RhBO3 (10-11) (R-3c), terminated by a half-occupied layer of BO over O, from the bulk band edges; hybrid DFT (HSE06); electron affinity: 4.04 eV
KNaMoO2F4 (P4/nmm), (001) surface, ending in O over Na, from the bulk band edges; hybrid DFT (HSE06); electron affinity: 5.62 eV
LiNbWO6 (001) (P-421m), terminated by Li over 2 O, from the bulk band edges; hybrid DFT (HSE06); electron affinity: 3.68 eV
Al2WO6 (P42/mnm), (101) surface, ending in O over Al, O, O and W, from the bulk band edges; DFT (r2SCAN); electron affinity: 4.96 eV
cubic PbF2 (331), terminated by F over Pb, from the bulk band edges; DFT (r2SCAN); electron affinity: 1.79 eV
RbBaMnO4 (210) (Pnma), terminated by O over O, from the bulk band edges; r2SCAN+U; electron affinity: 2.89 eV
Co3S4 (311) (Fd-3m), terminated by Co over 3 S, from the bulk band edges; DFT (r2SCAN); electron affinity: 5.03 eV
vacancy-ordered double perovskite Cs2SnCl6 (331), terminated by 2 Cl over CsCl, from the bulk band edges; r2SCAN+rVV10; electron affinity: 4.49 eV
C18H10CuN4O4 (P-1), (01-2) surface, ending in H (out of OH2) over H, C, OH (out of OH2) and NH, from the bulk band edges; r2SCAN+rVV10; electron affinity: 4.43 eV
Ta2O5 (Pbam), (100) surface, ending in O over Ta, from the bulk band edges; DFT (r2SCAN); electron affinity: 3.74 eV [measured: Ta2O5 (phase not stated): electron affinity = 3.2 eV]
Ba4InNbO8 (Cmmm), (111) surface, ending in O over 2 Ba, from the bulk band edges; hybrid DFT (HSE06); electron affinity: 0.02 eV
LaScF6 (Fm-3m), (100) surface, ending in F over LaScF4, from the bulk band edges; DFT (r2SCAN); electron affinity: 3.40 eV
HgZnS2 (110) (Pmc21), terminated by HgZnS2 over HgZnS2, from the bulk band edges; DFT (r2SCAN); electron affinity: 4.99 eV
Ca2MnO4 (101) (I4/mmm), terminated by MnO over O, from the bulk band edges; r2SCAN+U; electron affinity: 4.07 eV
CaRuO4 (001) (Pbcn), terminated by O over O and CaRu, from the bulk band edges; DFT (r2SCAN); electron affinity: 5.48 eV
Ag2HgSnTe3S (11-1) (Cm), terminated by Ag over Te, from the bulk band edges; hybrid DFT (HSE06); electron affinity: 5.01 eV